Crystal	System	Method	Remark	Stable charge q for E$_V$ ≤ E$_F$ ≤ E$_C$ of Si [e]
SiO2 on Si(110)	Si dangling bond (backed by three Si, a centre of the Pb family) with added OH near the interface, 0.8 Å into the Si from interface 2	HISS	one site in one model; shallow levels aren't counted; a lower structure may be missing	0.00
O vacancy with added 2 F near the interface of HfO2/SiO2 on Si(001) (model 2)	0.0 Å deep in Si, interface 1, top SiO$_2$/Si(001) interface	HSE06	one site in one model; shallow levels aren't counted	0.00